Calculated properties

Au1 Ge4 La2 Zn3 (P-4m2, tetragonal) / DFT (r2SCAN) / CIELAB lightness L*: 81 / a* value: 0.00 / colour coordinate b*: 0.00 / CIELAB chroma C*: 1